We ran HSE06+D3(BJ) on a Bi substitutional on Se (Bi(Se)) (site 4 of 7) in monoclinic Mo2Ta2SSe7 (Pm, monoclinic) (site fraction 1/14) and found that its substitutional energy is 1.93 eV.

When a Zr substitutional on Hf (Zr(Hf)) in tetragonal ZnHf2 (I4/mmm, tetragonal) (site fraction 1/18) is calculated with PBEsol, the substitutional energy is 0.01 eV.

We ran PET-MAD-S 1.6 (machine-learned potential) on a Sn substitutional on Al (Sn(Al)) in rhombohedral AlGa4As4Sb (R3m, rhombohedral) (site fraction 1/4) and found that its substitutional energy is 1.26 eV.

We ran MACE-MPA-0 (machine-learned potential) on a Sc substitutional on Lu (Sc(Lu)) in trigonal InCuLu (P31m, trigonal) (site fraction 1/9) and found that its substitutional energy is 0.16 eV.

We ran rev-vdW-DF2 on a Sn substitutional on Al (Sn(Al)) in tetragonal Al2CuRh3 (P4/mmm, tetragonal) (site fraction 1/8) (remark: doubtful: it includes the strain energy of another functional's geometry) and found that its substitutional energy is 1.39 eV.

We ran r2SCAN-L on a Fe substitutional on Ru (Fe(Ru)) in tetragonal RuNiBaGe2 (I-4m2, tetragonal) (site fraction 1/5) (remark: doubtful: it includes the strain energy of another functional's geometry) and found that its substitutional energy is 0.79 eV.

We ran r2SCAN on F substituting for O (3-fold site) in SrMgS2O8 (R-3) (1 in 24) and found that its substitutional energy is 1.18 eV.

When a N substitutional on S (N(S)) (next to 1 Mo and 2 Nb) in orthorhombic ReMo2NbS8 (Pmm2, orthorhombic) (site fraction 1/16) is calculated with PET-MAD-S 1.6 (machine-learned potential) (remark: doubtful: it includes the strain energy of another functional's geometry), the substitutional energy is 1.32 eV.

When an I substitutional on S (I(S)) (site 1 of 6) in trigonal VWS3Se (P3m1, trigonal) (site fraction 1/18) is calculated with r2SCAN+D3(BJ), the substitutional energy is 2.00 eV.

When Nb substituting for Ta in Ti2TaSb (P42/mmc) (1 in 8) is calculated with MS-PBEl (remark: doubtful: it includes the strain energy of another functional's geometry), the substitutional energy is -0.30 eV.

We ran SOGGA on Ge substituting for Al (next to 6 Al, 4 Co, 3 Ir and 1 Ni) in IrCo2NiAl4 (R-3m) (1 in 16) (remark: doubtful: it includes the strain energy of another functional's geometry) and found that its substitutional energy is 0.92 eV.

When an Au substitutional on Ag (Au(Ag)) in cubic ZnAgYLa (F-43m, cubic) (site fraction 1/8) is calculated with BEEF-vdW (remark: doubtful: it includes the strain energy of another functional's geometry), the substitutional energy is -1.03 eV.